Simulation summary

| crystal | case | theory | remark | quadrupole coupling C_Q of ⁷¹Ga [MHz] |
|---|---|---|---|---|
| melt-quenched amorphous InGaZnO4 (quench rate 270 K/ps) | Ga atom (bonded to 5 O; to 4 O without the defect; 3.26 Å from the defect) at an O vacancy holding one H (charge +1; as H on metal; the missing O was bonded to 2 In, 1 Ga and 1 Zn; nearest metals In at 2.0 Å, Zn at 2.2 Å, In at 2.8 Å, Ga at 3.3 Å and Ga at 3.5 Å) | HSE06 on r²SCAN geometries | such values missed their lab check; a learned potential made the glass; includes a lasting rearrangement of the glass | -5.5 |